Computed values

crystal & space group & theory & unscreened plasma energy of free electrons [eV] & least unscreened plasma energy over polarisations [eV] & lowest plasmon [eV] & plasmonic quality −ε1/ε2 at 633 nm & sunlight absorbed by an opaque piece [%] & daylight through a 10 nm film [%] \\
\hline
Ca2Au3Zn4In & P-4m2 & DFT-r2SCAN & 5.74 & 3.93 & 10.51 & 1.3 & 24 & 32 \\